Crystal  Case  Theory  Remark  Energy of the +1/0 transition level relative to the valence-band edge of In0.5Ga0.5P [eV]  Trap depth below the In0.5Ga0.5P conduction band edge, +1/0 transition [eV]  Energy of the 0/-1 transition level relative to the valence-band edge of GaAs [eV]  Trap depth below the GaAs conduction band edge, 0/-1 transition [eV]  Energy of the 0/-1 transition level relative to the valence-band edge of In0.5Ga0.5P [eV]  Trap depth below the In0.5Ga0.5P conduction band edge, 0/-1 transition [eV]
As vacancy near the interface of In0.5Ga0.5P strained in-plane to the GaAs(001) lattice  2.1 Å into the GaAs from interface 1, site bonded to 4 Ga  hybrid DFT (HSE06)  one site in one model; a metastable level; this method missed its lab check  1.12  0.64  0.69  0.56  1.05  0.71